First-principles data

rearranged amorphous Al<sub>2</sub>O<sub>3</sub> with OH, then modified by adding 0.9 HF per nm², recoil ejection of AlF(OH) from the surface, entire AlF(OH) fragment knocked perpendicularly away from the surface, initially held by 2 Al–O bonds with its Al atom 2.05 Å lower than the highest atom, lateral cell area 1.11 nm², 0 K | r²SCAN (remark: a learned potential made the glass) | pre-kick mean Al-O bond length to the surface: 1.80 Å | pre-kick Al-O bond length in the group: 1.75 Å | pre-kick Al-F bond length in the group: 1.66 Å | pre-kick O-H bond length in the group: 0.97 Å | net Bader (AIM) charge on the group in the pre-recoil state: 0.82 e | Bader effective charge of the struck aluminum atom before momentum transfer: 2.48 e